With r²SCAN + SOC, we obtain for V2MoAu (P4/nmm) an anisotropy constant K of 0.14 MJ/m³ and a magnetocrystalline anisotropy energy of 0.053 meV per magnetic atom.